- WTaS3Se (space group P3m1, No. 156): r²SCAN+rVV10 density of states within about 0.2 eV of the Fermi energy 0.404 states/eV per atom
- NaZr2BiTe2 (space group R-3m, No. 166): TPSS theoretical Eg 0.00 eV
- SnS2 (space group I4/mmm, No. 139): hybrid DFT (HSE06) density of states within about 0.2 eV of the Fermi energy 0.461 states/eV per atom
- SrLuPt2Ga2 (space group P-3m1): DFT-PBEsol (remark: without LO-TO splitting) highest optical phonon frequency at Γ 206 cm-1
- Nb4Cu (space group Fmmm, No. 69): DFT (LDA) theoretical Eg 0.00 eV
- TiIrCu (space group Cmcm, No. 63), keeping the ZrIrCu lattice: DFT-PBEsol (remark: without LO-TO splitting) highest optical phonon frequency at Γ 230 cm-1
- BaScPdCd (space group R3m, No. 160): MACE-MPA-0 (machine-learned potential) (remark: without LO-TO splitting) highest optical phonon frequency at Γ 149 cm-1
- Al2SiTe (space group I-42d, No. 122), [001], [100] shear strain component = +0.75%: PET-OMat-S (machine-learned potential) (remark: without LO-TO splitting) highest optical phonon frequency at Γ 458 cm-1